[HSE06] Sr2UNiO6 (space group Fm-3m, cubic): ΔEf = -2.86 eV atom⁻¹
[rMS-RPBEl] MnAuIn (space group I4mm, tetragonal) (remark: doubtful: it includes the strain energy of another functional's geometry): ΔEf = -0.11 eV atom⁻¹
[MS-PBEl] LuMnRuGe2 (space group I-4m2) (remark: doubtful: it includes the strain energy of another functional's geometry): ΔEf = -0.61 eV atom⁻¹
[HSE06] cubic RbCdF3 (space group Pm-3m): ΔEf = -2.56 eV atom⁻¹
[MACE-MPA-0 (machine-learned potential)] NbCrPt6 (space group P-6m2): ΔEf = -0.42 eV atom⁻¹
[r2SCAN] Ba4SiI4 (space group C2/m) (remark: doubtful: it includes the strain energy of another functional's geometry): ΔEf = -1.69 eV atom⁻¹
[PBEsol] Hf6PdGa2 (space group P-62m, hexagonal): ΔEf = -0.43 eV atom⁻¹
[PBEsol] BaRu3Ni2 (space group P6/mmm, hexagonal): ΔEf = 0.40 eV atom⁻¹